First-principles data

Crystal; Symmetry; Functional; Energy of formation [eV/atom]
cubic KSbO3; No. 221; r2SCAN+rVV10; -1.77